Computed values

Q: What does HSE06 give for the point defect $\mathrm{Be_{Sn}}$ in kesterite-type Cu$_{2}$ZnSnS$_{4}$ (1 in 4)?
A: The calculated gap between filled and empty levels is 0.000 eV.

Task: estimate the N12 result for LaCoO$_{3}$ (R$\bar{3}$c).
Answer: calculated gap between filled and empty levels 0.000 eV

Task: estimate the TPSS result for As substituting for Ge (site 1 of 2) in SrGe2 (R-3m) (1 in 16).
Answer: calculated gap between filled and empty levels 0.000 eV

Q: What does PBEsol give for the neutral point defect $\mathrm{Va_{Ge}}$ (site 4 of 11) in ordered Sn$_{0.0625}$Ge$_{0.9375}$ (Amm2) (32-atom cell)?
A: The calculated gap between filled and empty levels is 0.000 eV.

Task: estimate the HSE06 result for In$_{3}$N$_{2}$P (P1).
Answer: calculated gap between filled and empty levels 0.043 eV

Q: What does mBEEF give for the point defect $\mathrm{Ga_{Sn}}$ in PbSnS$_{2}$ (P$\bar{1}$) (1 in 8)?
A: The calculated gap between filled and empty levels is 0.000 eV.

Task: estimate the LDA result for tellurium-site gold (3-fold site) in beta-arsenic tritelluride (1 of 21 replaced).
Answer: calculated gap between filled and empty levels 0.000 eV

Task: estimate the r²SCANh result for ZrI$_{2}$Cl (Amm2).
Answer: calculated gap between filled and empty levels 0.945 eV